- Th<sub>2</sub>NpN<sub>5</sub> (C2/c): DFT-r2SCAN energy offset between the first and second valence bands 0.02 eV
- calcium phosphide (Ia-3): r2SCAN+rVV10 energy offset between the first and second valence bands 0.00 eV